Al4Se4BrClI2 (P1) (on the lattice of Al4Te4BrClI2) was studied in rVV10 (remark: without LO-TO splitting), where its ω_max(Γ) equals 503 cm⁻¹.
Within PET-OMat-S+D3(BJ) (machine-learned potential), tetragonal BeMgSn₂P₄ (#121) (on the lattice of BeMgSn2As4) (remark: without LO-TO splitting) is found to have an ω_max(Γ) of 471 cm⁻¹.
rhombohedral ZnAl₂SiO₆ (#146) was studied in PBEsol (remark: without LO-TO splitting), where its ω_max(Γ) equals 741 cm⁻¹.
Cu2SnSiO6 (Pmm2) (on the lattice of Cu2SnGeO6) was studied in r2SCAN+D3(BJ) (remark: without LO-TO splitting), where its ω_max(Γ) equals 952 cm⁻¹.
Within MACE-MPA-0 (machine-learned potential), rhombohedral Nb₂Fe₃Co (#166) (remark: without LO-TO splitting) is found to have an ω_max(Γ) of 303 cm⁻¹.
Within PET-OMat-S (machine-learned potential), SrPb2Bi (P4/mmm) (+1.6% biaxial strain in the (110) plane, other dimensions held) (remark: without LO-TO splitting) is found to have an ω_max(Γ) of 109 cm⁻¹.
tetragonal MgYZn₂Ga (#119) was studied in HSEsol (remark: without LO-TO splitting), where its ω_max(Γ) equals 278 cm⁻¹.
Within r2SCAN, cubic HfNbCr₄ (#216) (+3% biaxial strain in the (110) plane, other dimensions held) (remark: without LO-TO splitting) is found to have an ω_max(Γ) of 341 cm⁻¹.